DFT results

Calculations on one impact of a neutral 25 eV F atom on uncovered Cu(111) substrate (incident at 90° to the surface plane, undeflected path 0.71 Å from one Cu and 1.90 Å from a second, both in the topmost layer, target temperature 0 K, depth increasing inward from the highest host atom) with r²SCAN molecular dynamics (remark: one trajectory, not a mean) yield an instantaneous separation r between the projectile and its nearest neighbour at 0.5 fs of 2.85 Å, an instantaneous separation r between the projectile and its nearest neighbour at 4.3 fs of 2.25 Å, an instantaneous separation r between the projectile and its nearest neighbour at 8 fs of 1.66 Å, an instantaneous separation r between the projectile and its nearest neighbour at 12.1 fs of 1.19 Å, an instantaneous separation r between the projectile and its nearest neighbour at 12.8 fs of 1.17 Å and an instantaneous separation r between the projectile and its nearest neighbour at 17.7 fs of 1.61 Å.

Calculations on one impact of a neutral 25 eV Ar atom on (0001) surface of β-Si3N4 bearing 6.0 NH2 and 6.0 NH per nm², with 4.0 NH2 per nm² replaced by Cl (θ = 0°, aim point 0.1 Å from the topmost Si atom, impact parameters 0.53 Å to H at 0.8 Å above the top and 0.93 Å to N at the top, T = 0 K, depth positive below the host's topmost atom and negative above) with r²SCAN molecular dynamics (remark: one trajectory, not a mean) yield an instantaneous separation r between the projectile and its nearest neighbour at 35 fs of 2.17 Å, an instantaneous separation r between the projectile and its nearest neighbour at 46.2 fs of 1.91 Å, an instantaneous separation r between the projectile and its nearest neighbour at 92.8 fs of 1.86 Å, an instantaneous separation r between the projectile and its nearest neighbour at 107.6 fs of 2.58 Å, an instantaneous separation r between the projectile and its nearest neighbour at 120.8 fs of 2.79 Å and an instantaneous separation r between the projectile and its nearest neighbour at 146.6 fs of 3.82 Å.

Calculations on one impact of a neutral 75 eV Ar atom on fluorinated monoclinic HfO2(-111), with 18.3 F per nm² (incident along the normal, aimed at a point 0.1 Å from the highest Hf atom, on a line that passes 0.54 Å from F 1.8 Å above the top and 0.10 Å from Hf at the top, slab at 0 K, depths below the host's highest atom, negative above it) with r²SCAN molecular dynamics (remark: one trajectory, not a mean) yield an instantaneous separation r between the projectile and its nearest neighbour at 0.7 fs of 3.22 Å, an instantaneous separation r between the projectile and its nearest neighbour at 4.1 fs of 2.58 Å, an instantaneous separation r between the projectile and its nearest neighbour at 7.5 fs of 1.96 Å, an instantaneous separation r between the projectile and its nearest neighbour at 11.1 fs of 1.42 Å, an instantaneous separation r between the projectile and its nearest neighbour at 13.5 fs of 1.24 Å and an instantaneous separation r between the projectile and its nearest neighbour at 15.3 fs of 1.27 Å.

Calculations on one impact of a neutral 25 eV Cl atom on Si(100)-(2×1), with one Cl on each dimer atom (incident along the normal, on a line that passes 1.91 Å from Si 1.2 Å below the top and 0.14 Å from Si 2.5 Å below the top, slab at 0 K, depths below the host's highest atom, negative above it) with r²SCAN molecular dynamics (remark: one trajectory, not a mean) yield an instantaneous separation r between the projectile and its nearest neighbour at 545.4 fs of 2.12 Å.